DFT results

Calculations on Te2Se in P63mc with r2SCAN+rVV10 yield a bulk modulus of 28 GPa.
With r²SCAN, we obtain for PdGa5Al3O14 in Cm, No. 8 a bulk modulus of 174 GPa.
Calculations on SmScAl in I4/mmm, No. 139 with r²SCAN yield a bulk modulus of 53 GPa.
With r²SCAN, we obtain for InZr6Sn16RuO48 in P-31m, No. 162 a bulk modulus of 198 GPa.
Calculations on SrCaO2 in I41/amd, No. 141 with r²SCAN yield a bulk modulus of 104 GPa.
Calculations on BaLa2AlO4N in I4/mcm with r²SCAN yield a bulk modulus of 115 GPa.
With r²SCAN, we obtain for Fe2Co3Ga in P-3m1, No. 164 a bulk modulus of 207 GPa.
With r²SCAN, we obtain for LuTc2 in P63/mmc a bulk modulus of 190 GPa.